DFT results

When a Mo(310) slab (slab: large) is calculated with DFT-r2SCAN, the r²SCAN adsorption energy of OH is -1.71 eV.